DFT results

crystal & symmetry & case & theory & result \\
\hline
HfLi$_2$AgAuHg & #6 & 1 + 1 superlattice & TM & density of states N(E) averaged over approximately E$_F$ ± 0.4 eV 0.419 states/eV per atom \\
CoRhIn$_4$ & #47 & 1 + 1 superlattice & SevenNet-0 (machine-learned potential) & volume per atom 20.7 Å³/atom \\
PtGeTe & #198 & - & PET-MAD-S 1.6 (machine-learned potential) & enthalpy of formation -0.50 eV per atom \\
YSn & Cmcm & - & AM05 & computed energy band gap 0.00 eV \\